At the hybrid DFT (HSE06) level, the (100) Al₂In₃AsSb₄ surface [I4̄m2] (8.9 Å thick) shows a theoretical band-gap energy of 1.07 eV.
According to DFT (PBEsol), the (100) WV₂Si₂ surface [P4/mbm] (12.9 Å thick) has a theoretical band-gap energy of 0.00 eV.